Computed values

According to PBEsol on rescaled r2SCAN geometries (VASP), Ge_N at the ISF on the (111) plane in cubic aluminium nitride (AlN) (F-43m, cubic) (charge state -1, relative to its bulk site on the lower-energy side of the polar fault) (remark: not checked against measurements; uncertain by about 0.02 eV from the potential step across the fault) has a site energy at 0.3 Å from the fault center toward the anion face (hexagonal stacking) of 0.498 eV, a relative energy of the site with local hexagonal stacking 2.2 Å from the fault midplane on the cation-face side of 0.611 eV and a segregation energy E_seg (negative if favorable) in locally cubic stacking, 2.8 Å from the fault center on the anion-face side of 0.098 eV.

According to r2SCAN (VASP), Zr on Ag's site at the coherent twin boundary on (111) in Ag (Fm-3m) (relative to its site in the bulk) (remark: not checked against measurements) has a segregation energy in a hexagonally stacked layer 0.0 Å from the fault centre of 0.030 eV, a relative energy of the site with local cubic stacking at a distance of 2.4 Å from the middle of the fault of -0.003 eV and a relative energy of the site with local cubic stacking at a distance of 4.8 Å from the middle of the fault of 0.003 eV.

At the PBEsol on rescaled r2SCAN geometries (VASP) level, substitutional Y solute on the Au site at a coherent (111) twin boundary in cubic gold (Au) (Fm-3m, cubic) (with respect to the same site in the bulk) (remark: not checked against measurements) shows a segregation energy in a hexagonally stacked layer 0.0 Å from the fault centre of 0.000 eV and a relative energy of the site with local cubic stacking at a distance of 2.4 Å from the middle of the fault of -0.026 eV.